Ca4Ag3Ga (space group P4/mmm) was studied in r²SCAN, where its electric field gradient (EFG) Vzz at gallium nuclei equals -4.32 ×10²¹ V/m², its EFG asymmetry (Ga) equals 0.00, its Ga NQCC (absolute value) equals 17.8 MHz and its highest nuclear quadrupole resonance frequency of gallium equals 8.92 MHz.